First-principles data

crystal	system	functional	remark	highest occupied state of the slab's upper half relative to the vacuum level [eV]	LUMO energy of the top half of the slab with respect to the vacuum level [eV]
HfO₂(-111) in the monoclinic phase, hydroxylated, with 2.3 atop and 2.3 bridge-site OH per nm² and 0.8 OH per nm² exchanged for Br	1.31 nm^2 surface supercell	r²SCAN+rVV10	-	-6.53	-1.97
initially bare bixbyite In2O3(111), after replacing 0.6 O per nm² by S	1.78 nm^2 surface supercell	HSE06//r²SCAN+rVV10	-	-7.32	-4.90
reorganized amorphous Ta₂O₅ surface with OH termination after HF adsorption to a coverage of 0.8 nm⁻²	1.27 nm^2 surface supercell	r²SCAN+rVV10	one patch of a glass that a learned potential made	-7.33	-3.38
a rearranged form of bare β-Ga2O3(010), after adsorbing 0.7 HCl per nm²	1.37 nm² cell	HSE06//r²SCAN+rVV10	a rebuilt layer, which a real surface needn't reach	-8.15	-4.09
restructured amorphous Si₃N₄ surface bearing NH₂ and NH following exchange of 2.6 NH₂ per nm² for fluorine	1.16 nm^2 surface supercell	r²SCAN+rVV10	one patch of a glass that a learned potential made	-6.02	-1.43
Ge(100) slab with Cl surface coverage of 1.6 atoms per square nanometre, built from the bare p(2×2) surface with buckled dimers	1.28 nm^2 surface supercell	HSE06//r²SCAN+rVV10	r2SCAN+rVV10 missed its lab check on level shifts	-5.65	-4.80
(0001) face of low quartz (SiO₂), initially adsorbate-free and closed by Si–O–Si linkages, with HCl adsorbed to an areal density of 3.5 nm⁻²	1.44 nm^2 surface supercell	r²SCAN+rVV10	a rebuilt layer, which a real surface needn't reach	-8.17	-1.78
α-Al₂O₃(0001) hydroxylated to a bridging OH coverage of 15.3 nm⁻²	1.37 nm^2 surface supercell	r²SCAN+rVV10	-	-5.71	-0.57
restructured fluorinated (-111)-oriented monoclinic ZrO₂ surface with F, after exchanging 2.3 × 10¹⁴ O atoms/cm² for 2 F apiece	1.33 nm^2 surface supercell	HSE06//r²SCAN+rVV10	a rebuilt layer, which a real surface needn't reach	-10.01	-3.94
GaN (10-10) surface, bare before adsorption, with 6.1 × 10¹⁴ F atoms/cm² adsorbed	0.99 nm^2 surface supercell	r²SCAN+rVV10	a rebuilt layer, which a real surface needn't reach	-7.38	-5.21
initially bare AlN(10-10), after adsorbing 2.2 HBr per nm²	0.93 nm² cell	HSE06//r²SCAN+rVV10	-	-7.32	-2.87
silicon (110), monolayer hydrogen-terminated (one H per top Si atom), after 7.2 H per nm² are replaced by chlorine	1.25 nm^2 surface supercell	r²SCAN+rVV10	this method missed its lab check on level shifts	-5.87	-4.70
Si₀.₅Ge₀.₅(100)-(2×1), one H per dimer atom, with 4.9 H per nm² then replaced by Br	1.23 nm^2 surface supercell	HSE06//r²SCAN+rVV10	one random arrangement of the alloy; r2SCAN+rVV10 missed its lab check on level shifts	-6.12	-4.38
bare wz-ZnO(10-10)	1.34 nm^2 surface supercell	r²SCAN+rVV10	-	-5.91	-4.65
F-substituted rutile TiO₂(110) (initially bare, 2.6 O/nm² replaced, 2 F per O)	1.15 nm^2 surface supercell	HSE06//r²SCAN+rVV10	sensitive to the slab's thickness	-9.37	-5.59
hydroxylated MgO(111), with 13.1 bridging OH per nm²	0.92 nm² cell	HSE06//r²SCAN+rVV10	-	-4.51	-0.66
4H-SiC(0001), with one H on each top Si atom	0.98 nm^2 surface supercell	HSE06//r²SCAN+rVV10	on the hexagonally stacked one of this polytype's two terraces	-6.76	-3.08